Computed values

formula  space group  case  method  remark  highest optical phonon frequency at Γ [cm-1]
TeS2  R-3m, no. 166  -3% biaxial strain in the (0001) plane, other dimensions held  PET-OMAD-S+D3(BJ) (machine-learned potential)  doubtful: it relaxed to a cell whose proportions differ from the given one's by over 8%; without LO-TO splitting  325
WCo2Ni  P4/mmm, no. 123  on the lattice of TiCo2Ni  DFT-PBEsol  without LO-TO splitting  268